Si$_{0.6875}$Ge$_{0.3125}$/Si$_{0.875}$Ge$_{0.125}$ heterostructure on Si(001) by HSE06 + SOC => conduction-band offset (Si$_{0.875}$Ge$_{0.125}$ minus Si$_{0.6875}$Ge$_{0.3125}$) -0.0682 eV, valence-band offset (Si$_{0.6875}$Ge$_{0.3125}$ minus Si$_{0.875}$Ge$_{0.125}$) 0.194 eV, calculated band gap E$_{g}$ of Si$_{0.6875}$Ge$_{0.3125}$ 0.896 eV, calculated band gap E$_{g}$ of Si$_{0.875}$Ge$_{0.125}$ 1.02 eV
β-Al$_{0.25}$Ga$_{1.75}$O$_{3}$/β-Al$_{0.75}$In$_{0.25}$GaO$_{3}$ heterostructure on β-Al$_{0.25}$Ga$_{1.75}$O$_{3}$(010) by a dielectric-dependent hybrid + SOC => conduction-band offset (β-Al$_{0.75}$In$_{0.25}$GaO$_{3}$ minus β-Al$_{0.25}$Ga$_{1.75}$O$_{3}$) 0.250 eV, calculated band gap E$_{g}$ of β-Al$_{0.25}$Ga$_{1.75}$O$_{3}$ 5.31 eV, calculated band gap E$_{g}$ of β-Al$_{0.75}$In$_{0.25}$GaO$_{3}$ 5.58 eV
Zn$_{0.4375}$Cd$_{0.5625}$Se/Zn$_{0.75}$Mg$_{0.25}$Se heterostructure on InP(001) by HSE06 + SOC => conduction-band offset (Zn$_{0.75}$Mg$_{0.25}$Se minus Zn$_{0.4375}$Cd$_{0.5625}$Se) 0.531 eV, valence-band offset (Zn$_{0.4375}$Cd$_{0.5625}$Se minus Zn$_{0.75}$Mg$_{0.25}$Se) 0.126 eV, calculated band gap E$_{g}$ of Zn$_{0.4375}$Cd$_{0.5625}$Se 1.68 eV, calculated band gap E$_{g}$ of Zn$_{0.75}$Mg$_{0.25}$Se 2.34 eV
AlSb/In0.5625Ga0.4375Sb on InP0.4375Sb0.5625(001) by HSE06 + SOC => conduction-band offset (In$_{0.5625}$Ga$_{0.4375}$Sb minus AlSb) -0.687 eV, valence-band offset (AlSb minus In$_{0.5625}$Ga$_{0.4375}$Sb) -0.498 eV, calculated band gap E$_{g}$ of AlSb 1.40 eV, calculated band gap E$_{g}$ of In$_{0.5625}$Ga$_{0.4375}$Sb 0.211 eV
Al$_{0.1875}$Ga$_{0.8125}$As/Al$_{0.6875}$Ga$_{0.3125}$As heterostructure on GaAs(110) by HSE06 + SOC => conduction-band offset (Al$_{0.6875}$Ga$_{0.3125}$As minus Al$_{0.1875}$Ga$_{0.8125}$As) 0.137 eV, valence-band offset (Al$_{0.1875}$Ga$_{0.8125}$As minus Al$_{0.6875}$Ga$_{0.3125}$As) 0.279 eV, calculated band gap E$_{g}$ of Al$_{0.1875}$Ga$_{0.8125}$As 1.53 eV, calculated band gap E$_{g}$ of Al$_{0.6875}$Ga$_{0.3125}$As 1.95 eV
In$_{0.3125}$Ga$_{0.6875}$N/In$_{0.1875}$Ga$_{0.8125}$N heterostructure on In$_{0.3125}$Ga$_{0.6875}$N(0001) by HSE06 + SOC => conduction-band offset (In$_{0.1875}$Ga$_{0.8125}$N minus In$_{0.3125}$Ga$_{0.6875}$N) 0.239 eV, calculated band gap E$_{g}$ of In$_{0.3125}$Ga$_{0.6875}$N 1.98 eV, calculated band gap E$_{g}$ of In$_{0.1875}$Ga$_{0.8125}$N 2.33 eV
Zn$_{0.6875}$Cd$_{0.3125}$Se/Zn$_{0.8125}$Cd$_{0.1875}$Se heterostructure on Zn$_{0.75}$Cd$_{0.25}$Se(001) by HSE06 + SOC => conduction-band offset (Zn$_{0.8125}$Cd$_{0.1875}$Se minus Zn$_{0.6875}$Cd$_{0.3125}$Se) 0.124 eV, valence-band offset (Zn$_{0.6875}$Cd$_{0.3125}$Se minus Zn$_{0.8125}$Cd$_{0.1875}$Se) 0.00907 eV, calculated band gap E$_{g}$ of Zn$_{0.6875}$Cd$_{0.3125}$Se 1.91 eV, calculated band gap E$_{g}$ of Zn$_{0.8125}$Cd$_{0.1875}$Se 2.04 eV
PbTiO3/Ba0.5Sr0.5TiO3 on KTaO3(001) by a dielectric-dependent hybrid + SOC (remark: this method failed a lab check: barrier for electrons) => conduction-band offset (Ba$_{0.5}$Sr$_{0.5}$TiO$_{3}$ minus PbTiO$_{3}$) 0.0200 eV
gallium antimonide/In$_{0.4375}$Al$_{0.5625}$As$_{0.5}$Sb$_{0.5}$ heterostructure on GaSb(001) by HSE06 + SOC => conduction-band offset (In$_{0.4375}$Al$_{0.5625}$As$_{0.5}$Sb$_{0.5}$ minus GaSb) 0.0241 eV, valence-band offset (GaSb minus In$_{0.4375}$Al$_{0.5625}$As$_{0.5}$Sb$_{0.5}$) 0.504 eV, calculated band gap E$_{g}$ of GaSb 0.589 eV, calculated band gap E$_{g}$ of In$_{0.4375}$Al$_{0.5625}$As$_{0.5}$Sb$_{0.5}$ 1.12 eV
Ge/Si0.3125Ge0.6875 on Si0.5Ge0.5(001) by HSE06 + SOC => conduction-band offset (Si$_{0.3125}$Ge$_{0.6875}$ minus Ge) -0.117 eV, valence-band offset (Ge minus Si$_{0.3125}$Ge$_{0.6875}$) 0.327 eV, calculated band gap E$_{g}$ of Ge 0.681 eV, calculated band gap E$_{g}$ of Si$_{0.3125}$Ge$_{0.6875}$ 0.892 eV
germanium/magnesium sulfide heterostructure on In$_{0.1875}$Al$_{0.1875}$Ga$_{0.625}$As(110) by HSE06 + SOC (remark: this method failed a lab check: barrier for electrons) => conduction-band offset (MgS minus Ge) 0.652 eV
β-Ga$_{2}$O$_{3}$/β-Al$_{0.5}$In$_{0.5}$GaO$_{3}$ heterostructure on β-Al$_{0.5}$In$_{0.5}$GaO$_{3}$(010) by a dielectric-dependent hybrid + SOC => conduction-band offset (β-Al$_{0.5}$In$_{0.5}$GaO$_{3}$ minus β-Ga$_{2}$O$_{3}$) 0.0196 eV, calculated band gap E$_{g}$ of β-Ga$_{2}$O$_{3}$ 4.80 eV, calculated band gap E$_{g}$ of β-Al$_{0.5}$In$_{0.5}$GaO$_{3}$ 4.68 eV
In0.25Ga0.75Sb/In0.4375Al0.5625As0.125Sb0.875 on In0.125Al0.875Sb(001) by HSE06 + SOC => conduction-band offset (In$_{0.4375}$Al$_{0.5625}$As$_{0.125}$Sb$_{0.875}$ minus In$_{0.25}$Ga$_{0.75}$Sb) 0.483 eV, valence-band offset (In$_{0.25}$Ga$_{0.75}$Sb minus In$_{0.4375}$Al$_{0.5625}$As$_{0.125}$Sb$_{0.875}$) 0.268 eV, calculated band gap E$_{g}$ of In$_{0.25}$Ga$_{0.75}$Sb 0.323 eV, calculated band gap E$_{g}$ of In$_{0.4375}$Al$_{0.5625}$As$_{0.125}$Sb$_{0.875}$ 1.07 eV
BaTi0.75Ge0.25O3/CaSnO3 on BiAl0.25Sc0.75O3(001) by a dielectric-dependent hybrid + SOC (remark: this method failed a lab check: barrier for electrons) => conduction-band offset (CaSnO$_{3}$ minus BaTi$_{0.75}$Ge$_{0.25}$O$_{3}$) 0.689 eV
In$_{0.125}$Ga$_{0.875}$As$_{0.9375}$Sb$_{0.0625}$/In$_{0.5}$Ga$_{0.5}$P heterostructure on GaAs(001) by HSE06 + SOC => conduction-band offset (In$_{0.5}$Ga$_{0.5}$P minus In$_{0.125}$Ga$_{0.875}$As$_{0.9375}$Sb$_{0.0625}$) 0.334 eV, valence-band offset (In$_{0.125}$Ga$_{0.875}$As$_{0.9375}$Sb$_{0.0625}$ minus In$_{0.5}$Ga$_{0.5}$P) 0.633 eV, calculated band gap E$_{g}$ of In$_{0.125}$Ga$_{0.875}$As$_{0.9375}$Sb$_{0.0625}$ 0.974 eV, calculated band gap E$_{g}$ of In$_{0.5}$Ga$_{0.5}$P 1.94 eV
In0.625Ga0.375As/AlAs0.4375Sb0.5625 on InP(110) by HSE06 + SOC => conduction-band offset (AlAs$_{0.4375}$Sb$_{0.5625}$ minus In$_{0.625}$Ga$_{0.375}$As) 0.856 eV, valence-band offset (In$_{0.625}$Ga$_{0.375}$As minus AlAs$_{0.4375}$Sb$_{0.5625}$) -0.00981 eV, calculated band gap E$_{g}$ of In$_{0.625}$Ga$_{0.375}$As 0.553 eV, calculated band gap E$_{g}$ of AlAs$_{0.4375}$Sb$_{0.5625}$ 1.40 eV
In0.125Al0.1875Ga0.6875As/Ge on Ge(110) by HSE06 + SOC (remark: this method failed a lab check: barrier for electrons) => conduction-band offset (Ge minus In$_{0.125}$Al$_{0.1875}$Ga$_{0.6875}$As) -0.0696 eV
potassium niobate/LaAl$_{0.5}$Y$_{0.5}$O$_{3}$ heterostructure on SrTiO$_{3}$(001) by a dielectric-dependent hybrid + SOC (remark: this method failed a lab check: barrier for electrons) => conduction-band offset (LaAl$_{0.5}$Y$_{0.5}$O$_{3}$ minus KNbO$_{3}$) 3.77 eV
In$_{0.25}$Ga$_{0.75}$As/Al$_{0.75}$Ga$_{0.25}$As$_{0.75}$P$_{0.25}$ heterostructure on GaAs(001) by HSE06 + SOC => conduction-band offset (Al$_{0.75}$Ga$_{0.25}$As$_{0.75}$P$_{0.25}$ minus In$_{0.25}$Ga$_{0.75}$As) 0.356 eV, valence-band offset (In$_{0.25}$Ga$_{0.75}$As minus Al$_{0.75}$Ga$_{0.25}$As$_{0.75}$P$_{0.25}$) 0.614 eV, calculated band gap E$_{g}$ of In$_{0.25}$Ga$_{0.75}$As 0.950 eV, calculated band gap E$_{g}$ of Al$_{0.75}$Ga$_{0.25}$As$_{0.75}$P$_{0.25}$ 1.92 eV
β-AlGaO$_{3}$/β-Al$_{0.5}$Ga$_{1.5}$O$_{3}$ heterostructure on β-Ga$_{2}$O$_{3}$(010) by a dielectric-dependent hybrid + SOC => conduction-band offset (β-Al$_{0.5}$Ga$_{1.5}$O$_{3}$ minus β-AlGaO$_{3}$) -0.598 eV, calculated band gap E$_{g}$ of β-AlGaO$_{3}$ 6.12 eV, calculated band gap E$_{g}$ of β-Al$_{0.5}$Ga$_{1.5}$O$_{3}$ 5.44 eV
Si$_{0.96875}$Ge$_{0.03125}$/Si$_{0.90625}$Ge$_{0.09375}$ heterostructure on Si(001) by HSE06 + SOC => conduction-band offset (Si$_{0.90625}$Ge$_{0.09375}$ minus Si$_{0.96875}$Ge$_{0.03125}$) 0.0169 eV, valence-band offset (Si$_{0.96875}$Ge$_{0.03125}$ minus Si$_{0.90625}$Ge$_{0.09375}$) -0.0680 eV, calculated band gap E$_{g}$ of Si$_{0.96875}$Ge$_{0.03125}$ 1.10 eV, calculated band gap E$_{g}$ of Si$_{0.90625}$Ge$_{0.09375}$ 1.05 eV
Ge/Si0.34375Ge0.65625 on Si0.25Ge0.75(001) by HSE06 + SOC => conduction-band offset (Si$_{0.34375}$Ge$_{0.65625}$ minus Ge) -0.132 eV, valence-band offset (Ge minus Si$_{0.34375}$Ge$_{0.65625}$) 0.314 eV, calculated band gap E$_{g}$ of Ge 0.704 eV, calculated band gap E$_{g}$ of Si$_{0.34375}$Ge$_{0.65625}$ 0.886 eV
Si0.53125Ge0.46875/Si0.09375Ge0.90625 on Si0.25Ge0.75(001) by HSE06 + SOC => conduction-band offset (Si$_{0.09375}$Ge$_{0.90625}$ minus Si$_{0.53125}$Ge$_{0.46875}$) 0.335 eV, valence-band offset (Si$_{0.53125}$Ge$_{0.46875}$ minus Si$_{0.09375}$Ge$_{0.90625}$) -0.336 eV, calculated band gap E$_{g}$ of Si$_{0.53125}$Ge$_{0.46875}$ 0.807 eV, calculated band gap E$_{g}$ of Si$_{0.09375}$Ge$_{0.90625}$ 0.806 eV
Al$_{0.875}$Ga$_{0.125}$P/Al$_{0.5}$Ga$_{0.5}$P heterostructure on GaP(001) by HSE06 + SOC => conduction-band offset (Al$_{0.5}$Ga$_{0.5}$P minus Al$_{0.875}$Ga$_{0.125}$P) 0.228 eV, valence-band offset (Al$_{0.875}$Ga$_{0.125}$P minus Al$_{0.5}$Ga$_{0.5}$P) -0.218 eV, calculated band gap E$_{g}$ of Al$_{0.875}$Ga$_{0.125}$P 2.20 eV, calculated band gap E$_{g}$ of Al$_{0.5}$Ga$_{0.5}$P 2.21 eV